Computed values

formula & symmetry & case & method & remark & result & experimental value \\
\hline
Pt$_3$Cu$_{16}$Au$_2$Zn$_3$ & P1, #1 & intermediate pair configuration & MACE-MPA-0 (machine-learned potential) & - & pair interaction energy (negative = attractive) -0.096 eV & - \\
Na4TiO4 & P-1 & neutral O vacancy (site 2 of 4), 36-atom cell & r2SCAN+D3(BJ) & - & calculated widest band gap in the vicinity of the Fermi level 2.480 eV; calculated electronic gap between occupied and empty levels 1.706 eV & - \\
SiSbS3 & #148 & - & HSE06+D3(BJ) & - & median ħω of optical transitions 4.694 eV & - \\
ScPdGa & Pnma & (001) surface, 7.5 Å film & r2SCAN+SOC & - & N(E) within ~0.2 eV of E$_F$ 0.717 states/eV per atom & - \\
Ti$_3$B$_2$ & P4/mbm, #127 & - & DFT (PBEsol) & - & N(E) within ~0.4 eV of E$_F$ 0.945 states/eV per atom & - \\
Ti$_2$ZrMoC$_4$ & R3m, #160 & - & hybrid DFT (HSE06) & - & N(E) within ~0.2 eV of E$_F$ 0.182 states/eV per atom & - \\
ordered GaP$_{0.5}$As$_{0.5}$ & P2$_1$/m, #11 & - & r2SCAN+D3(BJ)-ATM+SOC & - & calculated widest band gap in the vicinity of the Fermi level 0.637 eV; calculated electronic gap between occupied and empty levels 0.637 eV & GaP0.5As0.5 (alloy, F-43m): band gap 2.05 eV \\
BaCuBiTe$_3$ & P$\bar{1}$, #2 & Ti substituting for Bi, substitution level 1/6 & DFT (r2SCAN) & - & substitution energy -1.37 eV & - \\
SrCuAl$_2$ & R$\bar{3}$m, #166 & Ca substituting for Sr, substitution level 1/8 & DFT (r2SCAN) & - & N(E) within ~0.4 eV of E$_F$ 0.525 states/eV per atom & - \\
(10$\bar{1}$0)-oriented Sc$_3$AsS$_2$ surface & P$\bar{3}$m1, #164 & film thickness 12.9 Å & hybrid DFT (HSE06) & doubtful: it includes the strain energy of another functional's geometry & specific surface energy 1.16 J/m^2 & - \\
Pb$_2$HgSnSe$_4$ & P2/m, #10 & - & r2SCAN-L & doubtful: it includes the strain energy of another functional's geometry & enthalpy of formation -0.44 eV per atom & - \\
(100)-oriented TlSe-type In$_{0.5}$Ga$_{0.5}$Se surface & I4/mcm, #140 & film thickness 12.1 Å & DFT (r2SCAN) & - & N(E) within ~0.2 eV of E$_F$ 0.165 states/eV per atom & - \\